DFT results

Crystal & Symmetry & System & Method & Result \\
\hline
LiMnF4 & C2/m & - & r2SCAN+U & formation energy -2.9 eV atom⁻¹ \\
SrCaFe3RuSi4 & P4/nmm & - & DFT (PBEsol) & formation energy -0.5 eV atom⁻¹ \\
CaSO4 & R3m & - & DD-r2SCANH & theoretical electronic band gap 9.5 eV \\
D03 Fe$_3$Ge & - & (110) face & DFT (r2SCAN) & γ$_{surf}$ 1.7 J m⁻² \\
Sr$_2$CoPdO$_4$ & I4/mmm, tetragonal & - & r2SCAN+U & mass density 6.11 g/cm³; formation energy ΔE$_{cp}$ relative to the most competing phases 31 meV atom⁻¹ \\
LiBa$_3$RuNb$_4$O$_{15}$ & Pmc2$_1$, orthorhombic & double counting: following, bands: pbesol, kelvin: 600 & PBEsol+DMFT at 600 K, paramagnetic & DMFT spectral gap in the paramagnetic state 0.0 eV; m*/m$_{band}$ (DMFT) 1.68; Sommerfeld constant per formula unit calculated within DMFT 10.5 mJ/(mol K²); largest long-lived local moment along one axis in paramagnetic DMFT 0.45 Bohr magnetons; max. local √⟨m_z²⟩ (DMFT) 1.42 Bohr magnetons \\
Ba3Sc4O9 & P63/m & - & hybrid DFT (HSE06) & theoretical min. direct gap 4.96 eV; mass density 5.25 g/cm³; formation energy ΔE$_{cp}$ relative to the most competing phases 49 meV atom⁻¹ \\
ScGaO & P-1 & - & DFT (r2SCAN) & theoretical electronic band gap 0.0 eV \\
Zr$_3$Mn$_2$GaN & Fd$\bar{3}$m, cubic & - & DFT (r2SCAN) & K$_0$ 128 GPa \\
CuAl$_2$PN$_4$ & I$\bar{4}$2m, tetragonal & - & Slack's formula on r2SCAN's elastic constants & Slack-model lattice thermal conductivity κ$_L$ at 300 K 29.7 W m-1 K-1 \\
Ba$_2$V$_2$Se$_5$ & P$\bar{1}$, triclinic & - & DFT (r2SCAN) & formation energy -1.6 eV atom⁻¹ \\
Ga$_5$Ge$_2$Bi & Cm, monoclinic & - & DFT (r2SCAN) & formation energy 0.0 eV atom⁻¹ \\
Mg$_6$As & P$\bar{3}$, trigonal & - & DFT (r2SCAN) & formation energy -0.2 eV atom⁻¹ \\
NaTa3O5F & Immm & - & DFT (r2SCAN) & K$_0$ 180 GPa \\
TiCrAs & P$\bar{6}$2m, hexagonal & - & DFT (PBEsol) & Allen–Dynes logarithmic average frequency 22.3 meV; λ × mean-squared phonon energy 191 meV² \\
Co$_4$Ni$_8$Zn$_3$Ga & Pm$\bar{3}$m, cubic & - & DFT (r2SCAN) & largest atom-resolved magnetic moment 2.04 Bohr magnetons; saturation magnetic polarisation J$_s$ 0.69 T; absolute value of the spin polarization at E$_F$ 21 %; energy of the lowest non-ferromagnetic order relative to the ferromagnetic state 8 meV per magnetic atom \\